Calculated properties

Within HSE06 on r²SCAN geometries, an O atom (bonded to 3 In and 1 Zn; 2.47 Å from the defect) at an O vacancy holding one H (charge -1; as H on metal; the missing O was bonded to 1 In and 2 Zn; nearest metals Zn at 1.7 Å, In at 1.9 Å, Zn at 2.0 Å, Zn at 3.1 Å and Zn at 3.4 Å) in amorphous InZnO_x (In/Zn = 1/1) (remark: such values missed their lab check; a learned potential made the glass; it may ionize in a larger cell; metals trap two of the electrons, and in HSE06 such forms are almost never as stable as charge +1) is found to have a quadrupole coupling C_Q of ¹⁷O of -4.04 MHz.
the reaction CuCl* → Cu* + Cl* on Al-terminated θ-CuAl2(001) precovered with 5.5 Cu per nm² (1.46 nm² of surface per periodic cell) was studied in optB88-vdW//rev-vdW-DF2 (remark: this method puts whole depositions too far uphill; an adsorbed state may be short-lived; the surface itself rearranges; the layer has a lower arrangement that the search missed), where its reaction energy (each species adsorbed separately) equals -0.59 eV.
Within r²SCAN+rVV10 on rev-vdW-DF2 geometries, an ordered monolayer of the thiol C4H10S (R-SH → RS* + H*, R = butyl, H* on a surface anion) on (001) face of bare monoclinic ZrO2 (2.48 molecules/nm², 2 per cell) (remark: not checked against measurements; the surface may rebuild to a lower form) is found to have a reaction energy per molecule (from the uncoated surface and the gas, negative if favourable) of -2.04 eV.
SiF3N(CH3)2/CoSi2(110) with mixed Co/Si termination was studied in rev-vdW-DF2 (remark: this method missed its lab check on binding energies), where its harmonic free energy of adsorption at 10 Pa (200 °C) equals 0.80 eV, its harmonic free energy of adsorption at 10 Pa (300 °C) equals 1.08 eV and its harmonic free energy of adsorption at 10 Pa (400 °C) equals 1.35 eV.
An In atom (neighbours O at 2.06, 2.12, 2.19, 2.20 and 2.20 Å; nearest metal In at 3.24 Å) in In2O3 with an amorphous structure (no defects, quench #6) was studied in HSE06 ΔSCF on r²SCAN geometries (remark: not checked against measurements; a learned potential made the glass), where its core-level In 3d binding-energy shift (relative to its element's mean in the defect-free film) equals 0.19 eV.
Si dangling bond back-bonded to two Si and one O near the Al2O3/Si(001) interface (0.6 Å into the Si from interface 1, the upper (001) face of Si against Al2O3, total charge 0, reaction: Si-H + HCl → Si-Cl + H2) was studied in HISS (remark: one path at one site in one model; not checked against measurements), where its reaction energy from separated reactants to separated products equals -0.04 eV.
Within r²SCAN on HSE06 geometries, substitutional Ga on the Al site next to substitutional La on the Al site in alpha-Al2O3 (charge -1, spin 1/2, about C1 symmetry, nucleus: O with 3 Al at 1.82 to 1.94 Å, 1 Ga at 2.13 Å and 1 La at 2.80 Å, 2.13 Å from the atom with the most spin) (remark: this charge is never the stable one) is found to have a quadrupole coupling eQVzz/h of ¹⁷O of 2.18 MHz and a net spin on the atom (in its Voronoi cell) of 0.120 electrons.
Within PBEsol at r²SCAN's lattice, substitutional C on the O site in polar orthorhombic HfO2 (Pca21) (charge +3, at a 4-fold site of O, C1 symmetry, local vibrational mode: the 2nd highest of 2, an asymmetric O-C-O stretch) (remark: its lab check passed, but had no case like this) is found to have a harmonic wavenumber of 994 cm-1.
A hydroxyl's O at interstitial H (charge +1) in amorphous InZnO_x (In/Zn = 2/1) was studied in LAK ΔSCF on r²SCAN geometries (remark: a learned potential made the glass; without the cell's charged background, about 0.2 eV higher per unit of positive charge; some sites aren't minima in HSE06; some sites include a lasting rearrangement of the glass), where its core-level O 1s binding-energy shift (relative to its element's mean in the defect-free film, mean over 32 sites) equals 1.67 eV, its core-level O 1s binding-energy shift (relative to its element's mean in the defect-free film, lowest of 32 sites) equals 1.02 eV, its core-level O 1s binding-energy shift (relative to its element's mean in the defect-free film, highest of 32 sites) equals 2.41 eV, its core-level O 1s binding-energy shift (relative to its element's mean in the defect-free film, mean over the 5 sites where it's bonded to 2 In) equals 1.22 eV, its core-level O 1s binding-energy shift (relative to its element's mean in the defect-free film, mean over the 10 sites where it's bonded to 2 In and 1 Zn) equals 1.79 eV and its core-level O 1s binding-energy shift (relative to its element's mean in the defect-free film, mean over the 10 sites where it's bonded to 3 In) equals 1.74 eV.
Substitutional Ga on the Mg site next to substitutional Ti on the Mg site in MgO (charge 0, spin 1/2, about C2v symmetry, nucleus: Ga with 4 O at 2.08 to 2.24 Å, part of the defect, 2.62 Å from the atom with the most spin) was studied in DD-PBE0 on HSE06 geometries (remark: this charge is never the stable one; the isotropic part lacks core polarization), where its isotropic ⁶⁹Ga hyperfine coupling a equals -1725 MHz and its axial ⁶⁹Ga hyperfine coupling b (A∥ = a + 2b) equals 3.40 MHz.
An O atom (neighbours Ga at 1.86 Å (which has 3 O), Ga at 1.91 Å (5 O), Ga at 1.96 Å (5 O); 2.92 Å from the defect) at interstitial H (charge -1; as H on metal; nearest metals Ga at 1.5 Å, Ga at 2.5 Å, Ga at 2.8 Å, Ga at 2.9 Å and Ga at 2.9 Å) in amorphous GaZnO_x (Ga/Zn = 5/1) was studied in r²SCAN (remark: not checked against measurements; a learned potential made the glass; usually not the lowest form at this charge; includes a lasting rearrangement of the glass; without the cell's charged background, about 0.2 eV higher per unit of positive charge; with the core hole its sign may differ), where its initial-state O 1s binding-energy shift (relative to its element's mean in the defect-free film) equals -0.53 eV and its initial-state O 1s binding-energy shift (relative to the same atom without the defect) equals -0.43 eV.
Substitutional Fe on the Ga site next to a native N interstitial in GaN (charge 0, spin 2, about Cs symmetry, nucleus: Ga with 4 N at 1.86 to 1.92 Å, 3.49 Å from the atom with the most spin) was studied in PBEsol on HSE06 geometries, where its quadrupole coupling eQVzz/h of ⁶⁹Ga equals 24.2 MHz and its net spin on the atom (in its Voronoi cell) equals 0.006 electrons.